DFT results

Calculations on strained Ga3InSb4 with ε = −2% with golden rule with model ε(q) on k·p from HSE with spin-orbit coupling, exact exchange interpolated by composition yield a log10 of the direct hole Auger coefficient C_p of -27.40 cm⁶/s. Calculations on Ga3InAs4 at +1.5% strain with VASP (mBJ) yield a log10 of the direct hole Auger coefficient C_p of -28.38 cm⁶/s and a lowest indirect valley (X or L) energy above the direct valley of 0.486 eV. With VASP (HSE06, coarse mesh), we obtain for strained GaIn3As3P with ε = −2% a log10 of the direct hole Auger coefficient C_p of -28.40 cm⁶/s and a lowest indirect valley (X or L) energy above the direct valley of 0.419 eV.